DFT results

With r2SCAN on HSE06 geometries, we obtain for F on O's site next to Ga on Al's site in alpha-Al2O3 [R-3c] (charge 0, spin 1/2, about C1 symmetry, nucleus: Al with 6 O at 1.82 to 1.99 Å, 3.62 Å from the atom with the most spin) (remark: this charge is never the stable one; the isotropic part lacks core polarization) an isotropic ²⁷Al hyperfine coupling a of 12.3 MHz and an axial ²⁷Al hyperfine coupling b (A∥ = a + 2b) of 0.76 MHz.
With PBEsol on HSE06 geometries, we obtain for a Sr_Al center in aluminum nitride (charge 0, spin 1/2, about Cs symmetry, nucleus: Al with 4 N at 1.85 to 1.90 Å, 1.9 Å from the atom with the most spin, mean of 2 alike) (remark: the isotropic part lacks core polarization) an isotropic ²⁷Al hyperfine coupling a of -17.1 MHz and an axial ²⁷Al hyperfine coupling b (A∥ = a + 2b) of 0.42 MHz.